DFT results

cubic In$_4$Se$_3$S (Pm$\bar{3}$m, cubic), +3% strain along [111], no Poisson relaxation; GGA-PBEsol (remark: doubtful); strain energy per atom: 4.697 meV per atom
trigonal Zn$_3$Cd$_3$SSe$_5$ (P3m1, trigonal); Stillinger-Weber (force field) (remark: without LO-TO splitting); highest-frequency Γ mode without LO–TO splitting: 420 cm⁻¹
orthorhombic SnMo$_3$S$_8$ (Pmm2, orthorhombic); GGA-PBE; mean density of states in a window of roughly ±0.4 eV centred on E$_F$: 0.210 states/eV per atom
hexagonal ZrN (P$\bar{6}$m2, hexagonal); PW91 (remark: doubtful); average band velocity magnitude at E$_F$: 3.079 10⁵ m/s
trigonal SnSiGe$_2$ (P3m1, trigonal); PET-MAD-S 1.6 (machine-learned potential); mean atomic volume: 25.0 A^3/atom
hexagonal GaBe$_2$N$_2$Cl (P$\bar{6}$m2, hexagonal); PET-OMAD-S+D3(BJ) (machine-learned potential); formation energy per atom: -0.64 eV per atom
orthorhombic Cr$_2$BeO$_4$ (Pnma, orthorhombic); r²SCAN; magnetization M: 0.86 Bohr magnetons per atom
tetragonal HfGeZr$_2$O$_8$ (P$\bar{4}$2m, tetragonal); revPBE; calculated bandgap energy: 3.78 eV